DFT results

Crystal, Space group, Case, Functional, Remark, Result
anti-ThCr2Si2-type Gd₂BiO₂, -, -, LDA+U+SOC, -, total magnetic moment per atom 2.78 Bohr magnetons per atom
Zn₂Sn₂SiO₈, #12, at the lattice parameters of Cd₂Sn₂SiO₈, GGA-PBEsol, doubtful, hole effective mass (harmonic mean over directions) 7.875 m_0
Re₂Sn₃Te₁₀, #164, -, rev-vdW-DF2, -, V/N 29.0 Å³ per atom
InSn3, I-42d, -, rMS-RPBEl, -, formation energy from the elements 0.01 eV per atom
Nb₄Pb₄BiSb₃, #107, -, r²SCAN, -, D_calc 10.40 g/cm³; average nearest-neighbor distance ⟨dNN⟩ 2.927 Å; a 5.759 Å; c 17.09 Å; mean distance d_avg of the 8 nearest atoms from the Pb site 2.967 Å
Sn2SeTe, -, "sheet, -2.4% biaxial strain in its plane", GGA-PBEsol, -, total energy per atom referenced to zero strain 12.71 meV per atom; mean in-plane stress (σxx + σyy)/2 (negative in compression) -3.750 N/m
RbKCo4Te4, C2/m, spins alternating (110) planes, LDA, -, average DOS within approximately ±0.2 eV of the Fermi level 1.047 states/eV per atom; largest local magnetic moment (spin contribution) 0.000 μ_B
VSi₂C₃, #36, -, r²SCAN, -, average DOS within approximately ±0.4 eV of the Fermi level 0.292 states/eV per atom; spin polarisation in the vicinity of the Fermi level 90.05 %; largest local magnetic moment (spin contribution) 1.030 μ_B
C₁₂H₁₀Cl₂HgN₂O₄, #2, -, LDA, doubtful, hole effective mass (harmonic mean over directions) 1.918 m_0
Fe₆C₃N₂, #166, at the lattice parameters of Al₆C₃N₂, GGA-PBEsol, doubtful, C13 46.57 GPa; C33 139.6 GPa; C44 50.33 GPa; largest local magnetic moment (spin contribution) 1.832 μ_B; νH 0.226; polycrystalline longitudinal elastic wave velocity vl 4.633 km s⁻¹
MnBr₃, #148, (0001)-layered antiferromagnetic order, HSE06, -, largest local magnetic moment (spin contribution) 4.059 μ_B
Al6N2P3As, P3m1, -, LAK, doubtful: it includes the strain energy of another functional's geometry, formation energy from the elements -0.65 eV per atom
Ga₂SiSe, #122, -, GGA-PBEsol, -, formation energy from the elements -0.23 eV per atom
Ti₃MnS₆, #148, -, MACE-MPA-0 (machine-learned potential), -, bulk elastic modulus 55 GPa
SnSeTe, #71, P = 4.5 GPa, r2SCAN+D3(BJ), -, V/N 30.3 Å³ per atom
YC, Fm-3m, -, SevenNet-l3i5 (machine-learned potential), -, V/N 16.5 Å³ per atom